Calculated properties

crystal & symmetry & case & functional & remark & result \\
\hline
InBi3STe5 & Cm & - & r²SCAN+rVV10 & - & bulk modulus B 24 GPa \\
Ta3Zn & Pm-3n & - & PET-MAD-S 1.6 (machine-learned potential) & - & formation energy 0.0 eV atom⁻¹ \\
AgCu$_2$In$_5$ & Cm & under biaxial strain of -0.8% in the (001) plane & HSE06 & - & mean atomic volume 21 Å³/atom \\
Ni5Cu3 & R-3m & - & PBEsol & doubtful & magnetic moment per atom 0.2 μB per atom \\